Computed values

compound	symmetry	case	method	remark	net spin moment [μB/atom]	observed
CoCu	P4/nmm, tetragonal	-	optB88-vdW	-	0.76	-
Ti3Ru2Al3	Pmm2	-1.6% uniaxial strain along [100]	GGA-PBE	-	0.03	-
Sr2CoMoO6	Fm-3m	at 4.5 GPa	GGA-PBE	doubtful	0.13	-
CrPbO4	Cmmm, orthorhombic	-	BLYP	-	0.33	-
RuCo3Si4	R3	-	DFT-LDA	-	0.04	-
fcc nickel	-	-	r²SCAN	-	0.70	saturation moment per atom 0.6 μB (bulk value)
Pb2NbRuO6	P4/mmm, tetragonal	-2.25% biaxial strain in the (001) plane	DFT-LDA	-	0.08	-
VC	Fm-3m	on the lattice of NbC	DFT-LDA	-	0.00	-